Relaxed structures from a DFT study of chd adsorbed on Ir(111) precovered with 5.8 CO per nm²

They can include metastable forms and reference structures, such as a clean host or a free molecule. Learned potentials proposed many of the starting structures, and made any amorphous part.

A slab (C12H8Ir96O6), relaxed in rev-vdW-DF2 with the first 64 atoms held:
122
Lattice="10.9144 0 0 -5.4572 9.4522 0 0 0 27.5" pbc="T T F"
Ir 1.364 0.788 6
Ir 4.093 0.788 6
Ir 6.822 0.788 6
Ir 9.55 0.788 6
Ir 0 3.151 6
Ir 2.729 3.151 6
Ir 5.457 3.151 6
Ir 8.186 3.151 6
Ir -1.364 5.514 6
Ir 1.364 5.514 6
Ir 4.093 5.514 6
Ir 6.822 5.514 6
Ir -2.729 7.877 6
Ir 0 7.877 6
Ir 2.729 7.877 6
Ir 5.457 7.877 6
Ir 0 0 8.228
Ir 2.729 0 8.228
Ir 5.457 0 8.228
Ir 8.186 0 8.228
Ir -1.364 2.363 8.228
Ir 1.364 2.363 8.228
Ir 4.093 2.363 8.228
Ir 6.822 2.363 8.228
Ir -2.729 4.726 8.228
Ir 0 4.726 8.228
Ir 2.729 4.726 8.228
Ir 5.457 4.726 8.228
Ir -4.093 7.089 8.228
Ir -1.364 7.089 8.228
Ir 1.364 7.089 8.228
Ir 4.093 7.089 8.228
Ir 0 1.575 10.456
Ir 2.729 1.575 10.456
Ir 5.457 1.575 10.456
Ir 8.186 1.575 10.456
Ir -1.364 3.938 10.456
Ir 1.364 3.938 10.456
Ir 4.093 3.938 10.456
Ir 6.822 3.938 10.456
Ir -2.729 6.301 10.456
Ir 0 6.301 10.456
Ir 2.729 6.301 10.456
Ir 5.457 6.301 10.456
Ir -4.093 8.665 10.456
Ir -1.364 8.665 10.456
Ir 1.364 8.665 10.456
Ir 4.093 8.665 10.456
Ir 1.364 0.788 12.684
Ir 4.093 0.788 12.684
Ir 6.822 0.788 12.684
Ir 9.55 0.788 12.684
Ir 0 3.151 12.684
Ir 2.729 3.151 12.684
Ir 5.457 3.151 12.684
Ir 8.186 3.151 12.684
Ir -1.364 5.514 12.684
Ir 1.364 5.514 12.684
Ir 4.093 5.514 12.684
Ir 6.822 5.514 12.684
Ir -2.729 7.877 12.684
Ir 0 7.877 12.684
Ir 2.729 7.877 12.684
Ir 5.457 7.877 12.684
Ir 0.019 0.01 14.901
Ir 2.739 0.009 14.915
Ir -1.345 2.372 14.9
Ir 1.359 2.363 14.948
Ir 4.077 2.353 14.883
Ir 6.822 2.362 14.887
Ir -2.727 4.723 14.915
Ir 0 4.721 14.913
Ir 2.718 4.727 14.91
Ir 5.467 4.714 14.9
Ir -4.071 7.088 14.893
Ir -1.353 7.088 14.916
Ir 1.373 7.096 14.922
Ir 4.093 7.08 14.891
Ir -0.004 9.437 14.901
Ir 2.734 9.447 14.882
Ir 5.469 1.584 17.026
Ir 8.181 1.566 17.014
Ir 4.112 3.927 17.035
Ir 0.016 6.309 17.044
Ir 5.495 6.298 17.047
Ir 4.129 8.652 17.031
Ir -1.403 3.951 17.126
Ir -4.088 8.623 17.053
Ir -2.718 6.29 17.177
Ir -0.027 1.53 17.296
Ir 2.759 1.581 17.274
Ir 6.776 3.905 17.25
Ir 1.349 3.969 17.261
Ir 2.789 6.309 17.297
Ir -1.361 8.64 17.295
Ir 1.406 8.693 17.298
C -0.217 1.325 19.114
C 2.941 1.776 19.097
C 1.196 4.121 19.088
C 2.995 6.393 19.122
C -1.319 8.629 19.129
C 1.597 9.042 19.096
C 7.672 3.475 19.245
C -2.01 4.273 19.174
C -2.25 5.753 19.222
H 5.654 6.111 19.238
C 6.383 4.07 19.408
H 7.782 2.405 19.464
H -1.301 6.248 19.475
H 5.569 3.387 19.672
H -1.212 3.899 19.829
C 6.245 5.473 19.951
O 3.069 1.931 20.24
O 1.071 4.226 20.237
C -3.335 6.155 20.217
O 1.74 9.301 20.219
O -0.351 1.2 20.26
O 3.139 6.464 20.27
H -3.467 7.246 20.251
O -1.275 8.625 20.288
H 5.624 5.448 20.862
H -2.972 5.851 21.22

A slab (C12H8Ir96O6), relaxed in rev-vdW-DF2 with the first 64 atoms held:
122
Lattice="10.9144 0 0 -5.4572 9.4522 0 0 0 27.5" pbc="T T F"
Ir 1.364 0.788 6
Ir 4.093 0.788 6
Ir 6.822 0.788 6
Ir 9.55 0.788 6
Ir 0 3.151 6
Ir 2.729 3.151 6
Ir 5.457 3.151 6
Ir 8.186 3.151 6
Ir -1.364 5.514 6
Ir 1.364 5.514 6
Ir 4.093 5.514 6
Ir 6.822 5.514 6
Ir -2.729 7.877 6
Ir 0 7.877 6
Ir 2.729 7.877 6
Ir 5.457 7.877 6
Ir 0 0 8.228
Ir 2.729 0 8.228
Ir 5.457 0 8.228
Ir 8.186 0 8.228
Ir -1.364 2.363 8.228
Ir 1.364 2.363 8.228
Ir 4.093 2.363 8.228
Ir 6.822 2.363 8.228
Ir -2.729 4.726 8.228
Ir 0 4.726 8.228
Ir 2.729 4.726 8.228
Ir 5.457 4.726 8.228
Ir -4.093 7.089 8.228
Ir -1.364 7.089 8.228
Ir 1.364 7.089 8.228
Ir 4.093 7.089 8.228
Ir 0 1.575 10.456
Ir 2.729 1.575 10.456
Ir 5.457 1.575 10.456
Ir 8.186 1.575 10.456
Ir -1.364 3.938 10.456
Ir 1.364 3.938 10.456
Ir 4.093 3.938 10.456
Ir 6.822 3.938 10.456
Ir -2.729 6.301 10.456
Ir 0 6.301 10.456
Ir 2.729 6.301 10.456
Ir 5.457 6.301 10.456
Ir -4.093 8.665 10.456
Ir -1.364 8.665 10.456
Ir 1.364 8.665 10.456
Ir 4.093 8.665 10.456
Ir 1.364 0.788 12.684
Ir 4.093 0.788 12.684
Ir 6.822 0.788 12.684
Ir 9.55 0.788 12.684
Ir 0 3.151 12.684
Ir 2.729 3.151 12.684
Ir 5.457 3.151 12.684
Ir 8.186 3.151 12.684
Ir -1.364 5.514 12.684
Ir 1.364 5.514 12.684
Ir 4.093 5.514 12.684
Ir 6.822 5.514 12.684
Ir -2.729 7.877 12.684
Ir 0 7.877 12.684
Ir 2.729 7.877 12.684
Ir 5.457 7.877 12.684
Ir 2.728 0.009 14.907
Ir 5.465 0.001 14.893
Ir -1.356 2.35 14.903
Ir 6.831 2.335 14.922
Ir 1.383 2.367 14.898
Ir 4.092 2.36 14.914
Ir -2.726 4.724 14.871
Ir 0.019 4.746 14.9
Ir 2.714 4.726 14.934
Ir 5.444 4.724 14.898
Ir -1.364 7.1 14.885
Ir 1.363 7.081 14.949
Ir 4.101 7.077 14.919
Ir 6.814 7.092 14.906
Ir -5.442 9.44 14.893
Ir 2.727 9.434 14.889
Ir 0.008 1.57 17.03
Ir -1.385 3.949 17.029
Ir 6.849 3.923 17.047
Ir -2.72 6.277 17.04
Ir -1.367 8.665 17.031
Ir 4.117 8.669 17.041
Ir 4.125 3.921 17.06
Ir 1.367 8.721 17.117
Ir 5.481 1.574 17.169
Ir 8.262 1.595 17.248
Ir 2.764 1.582 17.282
Ir 1.341 3.936 17.258
Ir -0.052 6.34 17.3
Ir 2.745 6.311 17.27
Ir 5.491 6.255 17.297
Ir -4.092 8.664 17.269
C 2.794 1.686 19.114
C 0.969 3.879 19.064
C 5.621 5.961 19.109
C 2.725 6.423 19.104
C -0.41 6.546 19.095
C -4.163 8.653 19.11
C 8.177 0.578 19.24
C 5.729 0.975 19.231
H 7.105 3.713 19.219
C 1.384 9.423 19.175
C 8.382 1.983 19.405
H 3.569 9.357 19.437
H 4.806 0.448 19.509
H 9.4 2.291 19.66
H 1.257 8.536 19.811
C 7.287 2.868 19.941
C 5.985 2.125 20.203
H 5.141 2.83 20.219
O 0.697 3.85 20.192
O 5.71 5.739 20.244
O -0.643 6.718 20.219
O 2.813 1.761 20.271
O 2.695 6.517 20.261
O -4.229 8.648 20.267
H 7.642 3.381 20.852
H 6.032 1.676 21.216

A slab (C12H8Ir96O6), relaxed in rev-vdW-DF2 with the first 64 atoms held:
122
Lattice="10.9144 0 0 -5.4572 9.4522 0 0 0 27.5" pbc="T T F"
Ir 1.364 0.788 6
Ir 4.093 0.788 6
Ir 6.822 0.788 6
Ir 9.55 0.788 6
Ir 0 3.151 6
Ir 2.729 3.151 6
Ir 5.457 3.151 6
Ir 8.186 3.151 6
Ir -1.364 5.514 6
Ir 1.364 5.514 6
Ir 4.093 5.514 6
Ir 6.822 5.514 6
Ir -2.729 7.877 6
Ir 0 7.877 6
Ir 2.729 7.877 6
Ir 5.457 7.877 6
Ir 0 0 8.228
Ir 2.729 0 8.228
Ir 5.457 0 8.228
Ir 8.186 0 8.228
Ir -1.364 2.363 8.228
Ir 1.364 2.363 8.228
Ir 4.093 2.363 8.228
Ir 6.822 2.363 8.228
Ir -2.729 4.726 8.228
Ir 0 4.726 8.228
Ir 2.729 4.726 8.228
Ir 5.457 4.726 8.228
Ir -4.093 7.089 8.228
Ir -1.364 7.089 8.228
Ir 1.364 7.089 8.228
Ir 4.093 7.089 8.228
Ir 0 1.575 10.456
Ir 2.729 1.575 10.456
Ir 5.457 1.575 10.456
Ir 8.186 1.575 10.456
Ir -1.364 3.938 10.456
Ir 1.364 3.938 10.456
Ir 4.093 3.938 10.456
Ir 6.822 3.938 10.456
Ir -2.729 6.301 10.456
Ir 0 6.301 10.456
Ir 2.729 6.301 10.456
Ir 5.457 6.301 10.456
Ir -4.093 8.665 10.456
Ir -1.364 8.665 10.456
Ir 1.364 8.665 10.456
Ir 4.093 8.665 10.456
Ir 1.364 0.788 12.684
Ir 4.093 0.788 12.684
Ir 6.822 0.788 12.684
Ir 9.55 0.788 12.684
Ir 0 3.151 12.684
Ir 2.729 3.151 12.684
Ir 5.457 3.151 12.684
Ir 8.186 3.151 12.684
Ir -1.364 5.514 12.684
Ir 1.364 5.514 12.684
Ir 4.093 5.514 12.684
Ir 6.822 5.514 12.684
Ir -2.729 7.877 12.684
Ir 0 7.877 12.684
Ir 2.729 7.877 12.684
Ir 5.457 7.877 12.684
Ir 0.005 0.002 14.908
Ir -1.352 2.368 14.904
Ir 1.352 2.363 14.907
Ir 4.09 2.359 14.867
Ir 6.837 2.356 14.889
Ir -2.72 4.727 14.913
Ir 0.016 4.717 14.934
Ir 2.727 4.735 14.901
Ir 5.478 4.723 14.905
Ir -4.082 7.081 14.889
Ir -1.35 7.096 14.928
Ir 1.374 7.099 14.919
Ir 4.091 7.087 14.913
Ir -2.729 9.446 14.882
Ir 0.006 9.435 14.897
Ir 2.754 9.439 14.923
Ir 2.756 1.571 17.04
Ir 5.444 1.593 17.029
Ir 8.174 1.578 17.033
Ir 4.112 3.902 17.036
Ir 5.496 6.27 17.049
Ir -4.064 8.644 17.04
Ir -1.385 3.978 17.136
Ir 0.016 6.309 17.056
Ir -2.714 6.308 17.169
Ir 0.003 1.572 17.258
Ir 1.385 3.922 17.277
Ir 6.785 3.902 17.258
Ir 2.747 6.28 17.272
Ir 4.146 8.642 17.267
Ir -1.391 8.682 17.307
Ir 1.364 8.696 17.284
C -0.206 1.651 19.085
C 1.688 3.693 19.08
C 2.684 6.278 19.112
C 4.471 8.472 19.074
C -1.594 8.944 19.115
C 1.392 9.012 19.098
C -1.958 4.374 19.182
C -2.276 5.843 19.224
H 5.598 6.024 19.219
C 7.763 3.517 19.256
C 6.441 4.041 19.417
H 7.925 2.452 19.47
H -1.362 6.4 19.483
H 5.666 3.315 19.683
H -1.125 4.053 19.822
C 6.227 5.438 19.947
O -0.393 1.733 20.227
O 1.906 3.518 20.206
C -3.391 6.192 20.208
H -3.579 7.274 20.235
O 4.709 8.335 20.201
O 1.429 9.255 20.232
O 2.628 6.296 20.269
O -1.732 9.122 20.253
H 5.602 5.396 20.856
H -3.021 5.916 21.217

A slab (C6Ir96O6), relaxed in rev-vdW-DF2 with the first 64 atoms held:
108
Lattice="10.9144 0 0 -5.4572 9.4522 0 0 0 27.5" pbc="T T F"
Ir 1.364 0.788 6
Ir 4.093 0.788 6
Ir 6.822 0.788 6
Ir 9.55 0.788 6
Ir 0 3.151 6
Ir 2.729 3.151 6
Ir 5.457 3.151 6
Ir 8.186 3.151 6
Ir -1.364 5.514 6
Ir 1.364 5.514 6
Ir 4.093 5.514 6
Ir 6.822 5.514 6
Ir -2.729 7.877 6
Ir 0 7.877 6
Ir 2.729 7.877 6
Ir 5.457 7.877 6
Ir 0 0 8.228
Ir 2.729 0 8.228
Ir 5.457 0 8.228
Ir 8.186 0 8.228
Ir -1.364 2.363 8.228
Ir 1.364 2.363 8.228
Ir 4.093 2.363 8.228
Ir 6.822 2.363 8.228
Ir -2.729 4.726 8.228
Ir 0 4.726 8.228
Ir 2.729 4.726 8.228
Ir 5.457 4.726 8.228
Ir -4.093 7.089 8.228
Ir -1.364 7.089 8.228
Ir 1.364 7.089 8.228
Ir 4.093 7.089 8.228
Ir 0 1.575 10.456
Ir 2.729 1.575 10.456
Ir 5.457 1.575 10.456
Ir 8.186 1.575 10.456
Ir -1.364 3.938 10.456
Ir 1.364 3.938 10.456
Ir 4.093 3.938 10.456
Ir 6.822 3.938 10.456
Ir -2.729 6.301 10.456
Ir 0 6.301 10.456
Ir 2.729 6.301 10.456
Ir 5.457 6.301 10.456
Ir -4.093 8.665 10.456
Ir -1.364 8.665 10.456
Ir 1.364 8.665 10.456
Ir 4.093 8.665 10.456
Ir 1.364 0.788 12.684
Ir 4.093 0.788 12.684
Ir 6.822 0.788 12.684
Ir 9.55 0.788 12.684
Ir 0 3.151 12.684
Ir 2.729 3.151 12.684
Ir 5.457 3.151 12.684
Ir 8.186 3.151 12.684
Ir -1.364 5.514 12.684
Ir 1.364 5.514 12.684
Ir 4.093 5.514 12.684
Ir 6.822 5.514 12.684
Ir -2.729 7.877 12.684
Ir 0 7.877 12.684
Ir 2.729 7.877 12.684
Ir 5.457 7.877 12.684
Ir 0.011 0.011 14.902
Ir 2.741 0.014 14.92
Ir 4.074 2.35 14.901
Ir 6.817 2.345 14.884
Ir -1.34 2.352 14.898
Ir -2.714 4.723 14.882
Ir 0.02 4.726 14.898
Ir 2.717 4.721 14.923
Ir 5.44 4.719 14.879
Ir -4.088 7.105 14.881
Ir -1.343 7.099 14.896
Ir 1.379 7.095 14.935
Ir 4.079 7.085 14.892
Ir -0.012 9.435 14.923
Ir 2.726 9.437 14.891
Ir 1.365 2.36 14.956
Ir 8.174 1.6 17.042
Ir -2.742 6.269 17.048
Ir 4.123 8.648 17.039
Ir 5.492 1.607 17.055
Ir 4.155 3.934 17.053
Ir 6.836 3.941 17.061
Ir -1.402 3.95 17.056
Ir -0.013 6.288 17.055
Ir 5.507 6.283 17.055
Ir -4.1 8.62 17.054
Ir -0.039 1.54 17.291
Ir 2.769 1.579 17.272
Ir 1.336 3.965 17.262
Ir 2.791 6.301 17.293
Ir -1.374 8.613 17.293
Ir 1.398 8.693 17.297
C -0.243 1.326 19.117
C 2.933 1.675 19.112
C 1.094 4.106 19.093
C 3.102 6.31 19.115
C -1.492 8.311 19.113
C 1.499 8.938 19.125
O 0.925 4.197 20.233
O -1.567 8.103 20.248
O -0.373 1.179 20.256
O 3.034 1.744 20.261
O 3.311 6.323 20.251
O 1.567 9.099 20.268
